Computed values

DFT (r2SCAN) run on Lu2NiSn6 (space group Cmmm) finished: Re ε_r at 633 nm wavelength = -5.6, imaginary relative permittivity (2nk) at 633 nm = 25
DFT (r2SCAN) run on Au2CuAl (space group Cm) finished: unscreened Drude ħω_p = 7.46 eV, lowest bare plasma energy over all polarisations = 6.89 eV, localized surface plasmon resonance quality factor −ε_1/ε_2 at 633 nm = 0.94, fraction of incident sunlight absorbed by an opaque specimen = 28 %, T_vis of a 10 nm film = 30 %, hyperbolic bandwidth = 0.00 eV
DFT (r2SCAN) run on Y2Au4Zn3 (space group Cmce) finished: hyperbolic bandwidth = 0.00 eV, average interband ε₂ between 800 and 2500 nm = 52
DFT (r2SCAN) run on Y3Mg3PdCu2 (space group P-62m) finished: resistivity × MFP, worst axis = 20.2 ×10⁻¹⁶ Ω m²
DFT (r2SCAN) run on La5Pb3S (space group P63/mcm) finished: stiffness matrix element C11 = 112 GPa, stiffness matrix element C12 = 35.1 GPa, stiffness matrix element C13 = 35.6 GPa, stiffness matrix element C33 = 71.9 GPa, stiffness matrix element C44 = 29.9 GPa
r2SCAN+rVV10 run on Sr2ZrSe4 (space group Pbam) finished: shear modulus μ = 26.4 GPa, E-modulus = 67.3 GPa, Poisson's ratio ν = 0.28, density ρ = 4.91 g/cm^3, inverse volume compressibility = 49.6 GPa, A^U = 0.36
DFT (r2SCAN) run on ZnRuO4 (space group P2/c) finished: shear modulus μ = 61.6 GPa, E-modulus = 164 GPa, Poisson's ratio ν = 0.33, density ρ = 6.01 g/cm^3, inverse volume compressibility = 159 GPa, A^U = 0.48
DFT (r2SCAN) run on YAgAu (space group P4/mmm) finished: K_0 = 95 GPa
DFT (r2SCAN) run on Ca2NF (space group R-3m) finished: E_f = -2.26 eV per atom
r2SCAN+rVV10 run on K7O2I2Br (space group I4/mmm) finished: K–O nearest-neighbor distance = 2.55 angstrom, K–I nearest-neighbor distance = 3.55 angstrom, K–Br nearest-neighbor distance = 3.61 angstrom
DFT (r2SCAN) run on NiSbAs (space group P2/m) finished: reflectance at a wavelength of 450 nm = 61 %, reflectance at a wavelength of 550 nm = 61 %, reflectance at a wavelength of 633 nm = 59 %, reflectance at a wavelength of 650 nm = 59 %
DFT (r2SCAN) run on MgTa2Co2 (space group P4/mbm) finished: number of electrons in occupied 5d states per Ta atom = 4.3, centroid of the occupied Ta 5d PDOS (E_F = 0) = -2.62 eV, number of electrons in occupied 3d states per Co atom = 7.8, centroid of the occupied Co 3d PDOS (E_F = 0) = -2.30 eV